With DFT (r2SCAN), we obtain for Ti5VC3 (space group #12) a density of 4.72 g/cm³, an energy above competing phases of 69 meV/atom, a cohesive energy of 6.35 eV/atom and a states at Fermi level of 0.51 per eV per atom.
Calculations on Na4CrO4 (space group #2) with DFT (r2SCAN) (remark: the magnetic order is undecided) yield a magnetic moment of 0.00 μB/atom.
Calculations on NiVO4 (space group #12) with r2SCANh yield a calculated least direct gap of 1.30 eV and a density of 4.39 g/cm³.
Calculations on the (11-1) facet of ordered Cd0.5Zn0.5Te0.75Se0.25 (space group #5) with r2SCAN+rVV10 yield a surface energy of 0.42 J/m2.